First-principles data

With HSE, we obtain for η-Mn3N2 [I4/mmm, No. 139] (-1.6% uniaxial strain along [001]) a volume per atom of 11.1 A^3/atom.
With HSE06+D3(BJ), we obtain for YAt3 [Cmcm] a volume per atom of 36.7 A^3/atom.
With HSE, we obtain for TaAu3 [Pmmn] a volume per atom of 17.2 A^3/atom.
Calculations on Y3CoAl3Si2 [P-62m, No. 189] with GGA-PBEsol yield a volume per atom of 18.3 A^3/atom.
Calculations on Ge2STe3 [Cm, No. 8] (+0.8% biaxial strain in the (001) plane) with r2SCAN+D3(BJ) (remark: doubtful: a label or description may not fit the structure that was computed) yield a volume per atom of 34.2 A^3/atom.
Calculations on TaNbP4 [P1, No. 1] with GAM (remark: doubtful: it relaxed to a cell whose proportions differ from the given one's by over 8%) yield a volume per atom of 14.8 A^3/atom.
Calculations on Be4Se3O [Amm2, No. 38] with MACE-MPA-0 (machine-learned potential) yield a volume per atom of 15.4 A^3/atom.
With GGA-PBEsol, we obtain for Ca2PtGaO6 [R-3] a volume per atom of 11.2 A^3/atom.
Calculations on Rb2MgZn2Se4 [C2/m, No. 12] with r2SCAN-L yield a volume per atom of 26.3 A^3/atom.
Calculations on FeIr7 [Fm-3m, No. 225] with r²SCAN (remark: not the ground state) yield a volume per atom of 14.1 A^3/atom.
With r²SCAN, we obtain for Mg5ZnO6 [P-3m1, No. 164] (+2.25% biaxial strain in the (0001) plane) a volume per atom of 9.7 A^3/atom.
Calculations on CsZnI3 [Cmc21] (at 1.5 GPa) with LDA yield a volume per atom of 36.2 A^3/atom.